Calculated properties

Within DFT-PBEsol, CuGaBTe4 (I-4, #82) (remark: doubtful: it includes the strain energy of another functional's geometry) is found to have a formation enthalpy of 0.02 eV atom⁻¹.
Ge3Si3N8 (R3, #146) was studied in RPBE (remark: doubtful: it includes the strain energy of another functional's geometry), where its formation enthalpy equals -0.30 eV atom⁻¹.